r2SCAN-D4//ωB97X-D3(BJ) predicts that the gas-phase protolysis Hf(N(CH3)2)3Cp + CH3OH → Hf(N(CH3)2)2(CH3O)Cp + HN(CH3)2 (remark: the same calculation in ωB97M-V missed its lab check on activation energies; a lower saddle may exist) has a Δ‡H at 298 K (singlet PES, referenced to separated reactants) of -27.7 kJ mol⁻¹. r2SCAN with HSE06 band edges + a polaron self-interaction correction gives Sc on Zn's site in zinc-blende ZnS [F-43m] (remark: this method missed its lab check on levels) a zero-phonon energy for hole capture at a centre of charge 0 of 2.63 eV, a reorganization energy for hole capture by the q = 0 defect of 0.33 eV, an average vibrational quantum for hole capture by a center of charge 0 of 36 meV, a lower bound on the electron–phonon coupling strength (Huang–Rhys S) for hole capture at defect charge 0 of 9.1, a classical hole capture barrier (q = 0) of 4.04 eV and a full width at half maximum of the emission band at room temperature for hole capture at charge 0 of 0.33 eV. DFT-r2SCAN gives an O atom (bonded to 4 In; 2.68 Å from the defect) at an O vacancy (charge +2; the missing O was bonded to 2 In, 1 Ga and 1 Zn; nearest metals In at 2.0 Å, Ga at 2.1 Å, In at 2.6 Å, Zn at 2.8 Å and Zn at 3.2 Å) in a-In–Ga–Zn–O with cation ratio In:Ga:Zn = 3:1:2 (remark: such values missed their lab check; a learned potential made the glass; includes a lasting rearrangement of the glass) a C_Q(¹⁷O) of 4.13 MHz and an asymmetry parameter η of the electric field gradient tensor of 0.13. PBEsol on HSE06 geometries predicts that the Cu_{i}–Al_{Hf} center in baddeleyite-type HfO2 (charge +1, spin 1/2, about C1 symmetry, nucleus: Cu with 5 O at 1.90 to 2.30 Å, 1 Al at 2.49 Å and 1 Hf at 2.69 Å, part of the defect and with the most spin) (remark: transition-metal guests' couplings missed their lab check; the orbital term is left out, and may be large) has an anisotropic part (A∥ − A_iso)/2 of the ⁶³Cu hyperfine interaction of -208 MHz. HSE06 on r2SCAN+rVV10 geometries gives an antiparallel bilayer of CdI2-type ZnBr2 on ZrSe2 in AbC BaC stacking (sites lettered from the bottom, anions in capitals, strained to a common lattice) (remark: not checked against measurements) a vacuum-aligned VBM at Γ (upper-side vacuum) of -6.072 eV, a share of the VBM partial charge density in layer 1 from the bottom of 100 %, a share of the VBM partial charge density in layer 2 from the bottom of 0.00 %, a CB edge position (M point) vs. top vacuum level of -4.986 eV, a wavefunction weight on layer 1 from the bottom at the conduction band edge Ec of 100 % and a wavefunction weight on layer 2 from the bottom at the conduction band edge Ec of 0.00 %. HSE06 on r2SCAN geometries predicts that an In atom (bonded to 5 O; to 6 O without the defect; 2.48 Å from the defect) at an O vacancy (charge 0; the missing O was bonded to 3 In; nearest metals In at 1.7 Å, In at 2.3 Å, In at 2.5 Å, In at 3.0 Å and In at 3.2 Å) in amorphous In-Zn-O with In:Zn = 2:1 (remark: such values missed their lab check, which had only other elements; a learned potential made the glass; the structure isn't a minimum in HSE06) has a ¹¹⁵In quadrupole coupling C_Q (eQV_zz/h) of -321 MHz. PBEsol ΔSCF on r2SCAN+rVV10 geometries predicts that a C atom (in C6H18ClSb2Si2; bonded to 3 H and Si; one of 6 alike) of the adsorbed product of the step O-SbCl2* + Sb(SiMe3)3 → O-SbCl(Sb(SiMe3)2)* + SiMe3Cl (earlier: SbCl3 binds at O-H and loses Cl as HCl) on silanol-terminated SiO2 (α-cristobalite, (101) face) with 4.9 single ≡Si–OH sites per nm² (coverage 0.61 per nm²) (remark: its lab check passed, but had no case like this; the product may have lower forms; less sure, as electrons probably drifted into a level that the hole pulls down) has a binding energy Eb of the carbon 1s level with respect to the vacuum level of the surface without adsorbates (calibrated to one measured line) of 289.57 eV. r2SCAN+rVV10 predicts that the reaction CCl4(g) → CCl3* + Cl* (dissociative adsorption; CCl3 goes to the P atom and Cl to the In atom) at two bonded surface atoms (bare In and bare P) on bare InP(111)A(2×2) slab (1.80 nm² cell) has a d(C-P) of the new bond, product of 1.92 Å and a d(Cl-In) of the new bond, product of 2.41 Å. RPBE predicts that F migration along the fcc Ir Σ11 (113)[1-10] symmetric tilt GB (remark: the same calculation in r2SCAN missed its lab check) has a ΔE_seg (reference: most stable solute site in bulk Ir, negative = segregation favored) of -1.08 eV. r2SCAN+rVV10//rev-vdW-DF2 predicts that the reaction Al(C2H5)(EtCp)* → Al(C2H5)* + (EtCp)* on Al/Ru-terminated RuAl(110) (remark: this method puts whole depositions too far uphill; an adsorbate's ring lies on the surface, and has nearly left its metal; the slab's lower magnetic state isn't used) has an energy change of the surface reaction, each species adsorbed on its own of -0.55 eV. HSE06 on r2SCAN geometries gives an O atom (bonded to 2 Ga and 1 Zn; 2.89 Å from the defect) at interstitial H (charge -1; as H on metal; nearest metals Ga at 1.5 Å, Ga at 2.7 Å, Ga at 2.8 Å, Ga at 3.2 Å and Zn at 3.4 Å) in amorphous Ga-Zn-O with Ga:Zn = 5:1 (remark: such values missed their lab check; a learned potential made the glass; usually not the lowest form at this charge) a C_Q(¹⁷O) of 5.55 MHz. LC-ωPBE-D3(BJ)/SMD//B3LYP-D4 predicts that the aqueous cleavage of the Si-O bond of Si(OH)2F-OH by HO2⁻ (keeping its O-O bond) (3 further explicit waters, etchant at 1 mol/L, associative path) (remark: this method missed its lab check) has a ΔG(separated reactants → reactant complex) at 25 °C of -16.5 kJ mol⁻¹, a ΔG‡(TS1) vs. separated reactants (Si–O formation, 25 °C) of 15.6 kJ mol⁻¹, a Gibbs free energy of the intermediate (adduct) relative to the separated reactants at 25 °C of -16.9 kJ mol⁻¹, a ΔG‡ of the second TS (Si–O scission with H transfer, 25 °C) measured from the separated reactants of 40.7 kJ mol⁻¹ and a G(product complex) − G(separated reactants) at 25 °C of 0.1 kJ mol⁻¹.